elementary step SiC* -> C* + Si* on the Mo(321) surface | harmonic transition-state theory on RPBE//rev-vdW-DF2 | log10 k$_{fwd}$ (s⁻¹) at 200 °C: 5.8 | log10 k$_{fwd}$ (s⁻¹) at 300 °C: 7.1 | log10 k$_{fwd}$ (s⁻¹) at 400 °C: 7.9 | 300 °C reverse rate constant per site at unit coverages, log10(k/s⁻¹): 7.2
gas-phase dissociative electron attachment e⁻ + Ni(MeCp)H → NiH⁻ + MeCp | PBE0-D3(BJ)//ωB97X-D3(BJ) (remark: not checked against measurements; a ground state's spin is unsure) | 0 K thermochemical limit for the reaction: 2.27 eV
glassy InGaZnO$_4$, O atom (bonded to 1 In and 2 Ga; 3.44 Å from the defect) at an O vacancy holding one H (charge +1; as H on metal; the missing O was bonded to 2 In and 1 Ga; nearest metals Ga at 1.9 Å, In at 2.1 Å, In at 2.7 Å, In at 3.5 Å and In at 3.6 Å) | HSE06 on r2SCAN geometries (remark: such values missed their lab check; a learned potential made the glass) | ¹⁷O quadrupolar coupling constant C_Q: 5.55 MHz
wurtzite Al$_{0.67}$Sc$_{0.33}$N:Zn (6.25% of cation sites) with compensating N vacancies (2.08% of N sites), fully relaxed, single Al$_{29}$Sc$_{16}$Zn$_3$N$_{47}$ SQS | HSE06 | piezoelectrically stiffened longitudinal sound velocity along the c axis: 8.47 km/s
amorphous SiO$_2$ with 4.1 OH/nm², reaction [C4H9O3P]H* + Hf(NEtMe)4 → [C4H9O3P]Hf(NEtMe)3* + HNEtMe (Hf(NEtMe)4 = tetrakis(ethylmethylamido)hafnium) at a full inhibitor layer of butylphosphonic acid (bound by BuPO3H2 + OH* → PC4H10O3* + H2O; 3.4 per nm²), less one molecule per cell,, supercell area 1.45 nm², p$_{gas}$ = 10 Pa | transition-state theory on rev-vdW-DF2//r2SCAN+rVV10 (remark: not checked against measurements; an upper limit; one patch of a glass that a learned potential made; the slab has a lower form; with estimated vibrations) | log10 of the reaction probability per surface collision at 250 °C: 0.0
Al2O3, recoiling O atom, corundum structure, bonded to 4 Al, 190-atom cell at 0 K, kicked about 3° off [10-10], 39° from pointing at a bonded neighbour, on a line that passes 0.2 Å from the O atom 2.9 Å ahead | r2SCAN molecular dynamics (remark: this method missed its lab check in oxides) | TDE for any surviving defect: 53.8 eV | TDE for Frenkel pair production (PKA or any other atom): 53.8 eV
diamond cubic Si (Fd$\bar{3}$m), B-vacancy complex (B$_{\mathrm{Si}}$–Va$_{\mathrm{Si}}$), minimum-energy configuration at every charge state | HSE06 | ΔE^f (q = 0, hydrostatic, ΔV/V$_0$ = -1.5%): -224 meV | ΔE^f (q = 0, hydrostatic, ΔV/V$_0$ = +1.5%): 192 meV | change in defect formation energy at -2% biaxial strain in the (001) plane, most favorable orientation, charge state 0: -640 meV | change in defect formation energy at +2% biaxial strain in the (001) plane, most favorable orientation, charge state 0: 187 meV | change in defect formation energy at -1% strain under uniaxial stress along [110] for charge state 0, most favorable orientation: -240 meV | change in defect formation energy at +1% strain under uniaxial stress along [110] for charge state 0, most favorable orientation: 11 meV
gas-phase reaction Al(CH3CH(CH3)O)(CH3)2 + Si(NH2)4 → Al(NHSi(NH2)3)(CH3)2 + CH3CH(CH3)OH, second reactant: a molecular model of an amino group; surface modeled: silicon nitride | ωB97X-D3(BJ) | molar activation entropy from infinitely separated reactants along the singlet reaction path at 1 bar and 298 K: -200.5 J/(mol K) | ΔZPE‡ (singlet, relative to separated reactants): -2.3 kJ mol⁻¹
the first transition state in the aqueous cleavage of the Si-O bond of SiH(SiH3)2-OH (a cluster model of silicon) by HF2⁻, 3 further explicit waters, etchant at 1 mol/L, associative path; at this point: Si-F forms and 2 H transfers | ωB97M-V/SMD//B3LYP-D4 | Wiberg bond order between the central Si and the leaving O: 0.71 | intrinsic atomic orbital partial charge on the central silicon atom: 0.75 e | q$_{IAO}$(leaving O): -0.89 e | Wiberg bond order (WBO) of the forming silicon–fluorine bond: 0.19
clean W(110), surface W atom (bonded to 10 W, and to 2 O and Ru of the adsorbate; 0.1 Å above the adsorbate-free surface's top heavy atom) beside reacted RuO4 (split into Ru (on W) and 4 × O (on W)), surface coverage 0.88 nm⁻² | r2SCAN on r2SCAN+rVV10 geometries (remark: other products may be lower) | W Bader charge (ground state): 0.86 e | W Bader charge (core-hole state, incl. hole charge): 0.30 e
4H-SiC, As–C complex (As$_{\mathrm{Si}}$–C$_{\mathrm{i}}$), 4H polytype, charge 0, spin 1/2, on the hexagonal site of Si, about Cs symmetry, nucleus: Si with 5 C at 1.91 to 2.10 Å, 1.98 Å from the atom with the most spin | PBEsol on HSE06 geometries | N↑ − N↓ in the atom's Voronoi cell: 0.002 electrons
hexagonal Ru (P6$_3$/mmc), (0001) cleavage through a layer of interstitial F, fluorine sheet concentration 3.95/nm², equivalent to 1 in every 4 primitive planar cells, neutral supercell, split at an interlayer distance of 2.13 Å | PBEsol on rescaled r2SCAN geometries (remark: not checked against measurements) | change in relaxed ideal work of fracture per F atom (energy at the new surface minus that in the bulk, negative if embrittling): -6.22 eV | relative change in relaxed work of separation with respect to the pure crystal: -64.8 % | relaxed W$_{sep}$ (total for the two surfaces): 2.15 J/m^2
Si$_{40}$C$_{44}$H$_{60}$ model of a-SiC:H at 42 at% H, reaction Si-Si + NH3 → Si-NH2 + H-Si of one molecule with one Si-Si bond, one typical site, d(Si–Si) = 2.33 Å, attacked Si coordination 1 H + 1 C + 2 Si, leaving Si coordination 3 C + 1 Si, angles to the bond at the leaving atom 99°, 103°, 114° | r2SCAN+rVV10 (remark: barely checked against measurements; the glass is a bond-switching model; other bonds change too; probably about 0.2 eV too low, to judge by coupled cluster on molecules) | E$_{TS}$ − E(lowest state of the molecule beside the bond): 1.70 eV
bare TiN(100), C atom (in C4H12NSi; bonded to 3 H and Si; one of 2 alike) of the adsorbed product of the step SiMe2(NMe2)2 → SiMe2(NMe2)* + NMe2*, coverage 0.86 per nm² | r2SCAN on r2SCAN+rVV10 geometries (remark: the product may have lower forms; the hole is probably overscreened in this small cell) | C Bader charge (core-hole state, incl. hole charge): -1.35 e | increase in the adsorbate's Bader electron population with the core hole (an overestimate of the charge transfer): 0.63
gas-phase dissociative ionization e⁻ + AlMe(SiMe3) → Al(SiMe3) + CH3⁺ + 2 e⁻ | B2GP-PLYP-D3(BJ)//ωB97X-D3(BJ) (remark: not checked against measurements) | 0 K thermochemical limit for the reaction: 11.96 eV
the reaction CH2CHC* → CHCHC* + H* on Si-terminated HfSi(210) (axes b < c < a) | optB88-vdW//rev-vdW-DF2 (remark: not checked against measurements) | reaction energy for separately adsorbed reactants and products: 0.23 eV
a shorted capacitor of polar (Pca21) Hf0.5Zr0.5O2 (001) between W(110) electrodes, 8 cation planes thick, ordered alloy, bcc W strained to fit the film, abrupt single-domain model, polarization counted from cubic fluorite, with La in place of all the outermost cations and 1/2 O removed for each outermost cation at its top interface, polarized toward the top interface | r2SCAN+rVV10 (remark: not checked against measurements) | change in conduction band offset at the top electrode relative to the stoichiometric interface: -0.37 eV
Zr(NEtMe)4 adsorbed on fluorinated wurtzite ZnO(10-10), with 11.9 F per nm², undissociated, 0.50 molecules/nm² | RPBE-D3//r2SCAN+rVV10 (remark: not checked against measurements; the surface is metastable, as it has a lower form; a bond of the surface opens) | E$_{ads}$ (negative for stable adsorption): -2.54 eV
m-HfO$_2$, Si–O complex (Si$_{\mathrm{Hf}}$–O$_{\mathrm{i}}$), charge -1, spin 1/2, about C1 symmetry, nucleus: O with 3 Hf at 2.00 to 2.14 Å and 1 O at 2.26 Å, 3.64 Å from the atom with the most spin | DD-PBE0 on HSE06 geometries (remark: this charge is never the stable one) | ¹⁷O isotropic hyperfine coupling constant: -5.76 MHz | electron–nuclear dipolar coupling constant T for ¹⁷O (A∥ = A$_{iso}$ + 2T): -5.70 MHz | quadrupolar coupling constant χ of oxygen-17: 2.69 MHz | N↑ − N↓ in the atom's Voronoi cell: 0.030 electrons
amorphous ternary oxide containing gallium and zinc in a mole ratio of 5 to 1, O atom (bonded to 3 Ga at 1.85 to 1.97 Å) (the higher in coupling of 2 such), defect-free, melt-quenched sample 2 | LAK on r2SCAN geometries (remark: such values missed their lab check; a learned potential made the glass) | ¹⁷O quadrupolar coupling constant C_Q: 5.62 MHz
isolated neutral Be–I diatomic system, zero of energy at infinitely separated atoms, lowest electronic state obtained | scalar-relativistic r2SCAN (remark: not checked against measurements) | interaction energy at a separation of 0.125 Å: 9672.3 eV | interaction energy at a separation of 0.15 Å: 7065.7 eV | interaction energy at a separation of 0.2 Å: 4171.3 eV | interaction energy at a separation of 0.25 Å: 2630.6 eV | interaction energy at a separation of 0.35 Å: 1206.2 eV | interaction energy at a separation of 0.4 Å: 872.2 eV
Si(001)/SiO$_2$/HfO$_2$ stack, added As atom (bonded to 1 O at 1.83 Å and 2 Si at 2.38 to 2.39 Å; 0.5 Å into the Si from the Si/SiO2 interface at the channel's upper face) at a Si dangling bond (backed by two Si and one O) with As in place of the Si (charge 0; 0.5 Å into the Si from the Si/SiO2 interface at the channel's upper face) in a stack | HSE06 ΔSCF (remark: atoms' shifts narrowly missed their lab check; one small model of the interface) | difference of the As 3d binding energy from that of gaseous AsH3 (the solid's counted from the valence band maximum of Si, and the gas's from the vacuum level): -7.34 eV
amorphous WO$_3$ with 4.1 × 10¹⁴ OH/cm² (model of W native oxide), reaction [C4H9S]* + MoCl5 → Cl* + [C4H9S]MoCl4 at a full inhibitor layer of butanethiol (bound by BuSH + OH* → C4H9S* + H2O; 4.1 per nm²), less one molecule per cell,, 1.46 nm² supercell | r2SCAN+rVV10 (remark: not checked against measurements; one patch of a glass that a learned potential made) | E(separated products) − E(separated reactants): -0.24 eV
cubic Cu (Fm$\bar{3}$m), sheared along [11$\bar{2}$] on (111), cell otherwise free to relax | r2SCAN | small-strain shear modulus: 38 GPa
tetragonal (P42/nmc) Hf0.5Zr0.5O2 with Y on 3.12% of the cation sites, Sc on 3.12% of the cation sites and compensating vacancies on 1.56% of the O sites, stress-free, one quasi-random Hf15Zr15YScO63 cell | r2SCAN (remark: not checked against measurements; the tetragonal cell is distorted, and is tetragonal only on average) | one third of the trace of the optical dielectric tensor: 4.80
NH$_2$/NH-terminated amorphous Si$_3$N$_4$ (4.3 NH$_2$/nm², 4.3 NH/nm²), reaction N-H* + HfI4 → N-HfI3* + HI at a full inhibitor layer of acetylacetone (enol) (bound by Hacac + NH2* → C5H7O2* + NH3; 3.4 per nm²), less one molecule per cell,, supercell area 1.16 nm², p$_{gas}$ = 10 Pa | transition-state theory on r2SCAN+rVV10 (remark: not checked against measurements; from a constrained structure, not a true saddle; its edge-sharing tetrahedra may be unusually reactive; one patch of a glass that a learned potential made; the slab has a lower form; with estimated vibrations) | log10 of the net rate per site in s⁻¹ at 150 °C, for this reaction in the absence of competing ones: -25.2 | log10 of the net rate per site in s⁻¹ at 250 °C, for this reaction in the absence of competing ones: -18.2 | log10 of the net rate per site in s⁻¹ at 350 °C, for this reaction in the absence of competing ones: -14.6
aqueous cleavage of the Si-Si bond of Si(SiH3)(PH2)(OH)-SiH3 (a cluster model of silicon with phosphorus) by HF2⁻, 3 additional explicit waters, etchant concentration 1 mol/L, associative mechanism, alternative to the lowest-energy path located | ωB97M-V/SMD//B3LYP-D4 (remark: this method missed its lab check) | Gibbs energy of activation at 25 °C taken as the largest increase from the reactants or any preceding minimum: 72.9 kJ mol⁻¹
gas-phase reaction YCl2(NMe2) → YCl2 + NMe2 | r2SCAN-D4//PBE0-D3(BJ) (remark: not checked against measurements) | ΔH$_{diss}$(298 K) of the bond: 348.9 kJ mol⁻¹
inward hopping of F at the Si termination of NiSi$_2$(111), 2.0 F atoms per nm², from the lowest-energy adsorption site to the lowest-energy subsurface site at depth ≤ 2.58 Å | BEEF-vdW + harmonic transition-state theory on rescaled rev-vdW-DF2 geometries and vibrations (remark: not checked against measurements; a whole plane shifted sideways, so it may depend on the slab's size; a lower route may have been missed) | common logarithm of the first-order rate constant (s⁻¹) at 200 °C: -34.9 | common logarithm of the first-order rate constant (s⁻¹) at 300 °C: -26.7 | common logarithm of the first-order rate constant (s⁻¹) at 400 °C: -20.9
fcc Rh Σ3(112)[1$\bar{1}$0] symmetric tilt GB with Al solute, on Rh sites, solute coverage 2.83 atoms/nm² | r2SCAN + Landauer transport (remark: this method missed its lab check on pure metals' clean boundaries; may not be converged) | impurity-induced excess boundary resistance (resistance × area): 0.12 fΩ m² | RA: 0.488 fΩ m² | electron reflection coefficient R (mean): 53.0 % | Landauer–Büttiker conductance per unit area: 1.086 ×10¹⁵ S/m²
dissociation of adsorbed Al(CH$_3$)ClF into Al(CH$_3$)Cl* and F* on Al-terminated RuAl(100) | r2SCAN+rVV10//rev-vdW-DF2 (remark: this method puts whole depositions too far uphill) | reaction energy for separately adsorbed reactants and products: 0.97 eV
cubic Ag (Fm$\bar{3}$m), cleavage fracture on (110) planes, interlayer spacing 1.45 Å at the cleavage plane | r2SCAN | decohesion stress at 0.15 Å opening without atomic relaxation: 6.65 GPa | decohesion stress at 0.3 Å opening without atomic relaxation: 10.1 GPa | decohesion stress at 0.45 Å opening without atomic relaxation: 11.7 GPa | decohesion stress at 0.6 Å opening without atomic relaxation: 12.2 GPa | decohesion stress at 0.8 Å opening without atomic relaxation: 11.9 GPa | decohesion stress at 1.05 Å opening without atomic relaxation: 10.6 GPa